DFT results

## In₄Se₃S (#156)
GW (G₀W₀@PBE) results
calculated E_gap: 1.07 eV